Simulation summary

We ran DD-RSH-CAM on a cobalt interstitial (Co_i) in FeSi-type RuSi (P213, No. 198) (remark: this charge state isn't settled) and found that its nearest-neighbour Co–Si distance, charge state +1 is 2.08 Å, its nearest-neighbour Co–Si distance, charge state 0 is 2.08 Å and its nearest-neighbour Co–Si distance, charge state -2 is 2.09 Å.